Compound; Symmetry; Case; Method; Remark; Formation energy [eV atom⁻¹]
ordered Hf0.5Zr0.5O2; Pmmn, no. 59; -; r2SCAN; -; -3.74
Cs4AlVP4; I222, no. 23; -; LDA; -; -0.56
YPt2Si2; I4/mmm, no. 139; -; MS2; doubtful: it includes the strain energy of another functional's geometry; -0.96
SrLu2SnO6; R32, no. 155; -; LAK; doubtful: it includes the strain energy of another functional's geometry; -3.04
TiWO5; Amm2, no. 38; -; PBE; doubtful: it includes the strain energy of another functional's geometry; -2.43
HfNbCN; P3m1, no. 156; -; PW91; -; -1.21
RuAl2; I4/mmm, no. 139; -; PBE; -; -0.65
ordered Hf0.5Ti0.5N; P4/mmm, no. 123; -; RPBE; -; -1.72
ordered PbZr0.5Ti0.5O3; Pmm2, no. 25; -; PBE; -; -2.41
Pb7S4Se3; R-3m, no. 166; R-3m order with 29% unlike pairs; PBE; -; -0.56
Cs5NaSe3; P-62m, no. 189; -; PBEsol; doubtful: it includes the strain energy of another functional's geometry; -0.95
Ge11C; Cm, no. 8; -; PBE; doubtful: it includes the strain energy of another functional's geometry; 0.24